Computed values

compound & symmetry & case & theory & electron affinity [eV] \\
\hline
PdSe$_{4}$Sn & C2/m & nanosheet, 1-layer slab & SCAN+rVV10 & 5.15 \\
CaMgSb$_{2}$(100) & Pmmn & 4.4 Å slab & vdW-DF-cx & 3.72 \\
CGe$_{5}$Si$_{4}$(11$\bar{2}$0) & R3m & 3.8 Å slab & HISS & 4.56 \\
GaInSb$_{2}$(110) & Pmc2$_{1}$ & 7.7 Å slab & hybrid DFT (HSE06) & 3.74 \\